Simulation summary

Calculations on the recoil ejection of Mg from the surface of clean MgO(100) after replacing O with 2 F at 2.8 nm⁻² (kick along the outward normal to the Mg atom, which has 4 Mg-F bonds to the surface and is outermost, 1.41 nm² cell at 0 K, one trajectory after a recoil of 16.22 eV) with r2SCAN molecular dynamics yield a force pulling the Mg back (at 4.79 fs) of 2.87 eV/Å, a force pulling the Mg back (at 9.8 fs) of 5.71 eV/Å, a force pulling the Mg back (at 14.41 fs) of 6.66 eV/Å, a force pulling the Mg back (at 20.87 fs) of 5.08 eV/Å, a force pulling the Mg back (at 28.7 fs) of 2.85 eV/Å and a force pulling the Mg back (at 36.25 fs) of 2.14 eV/Å.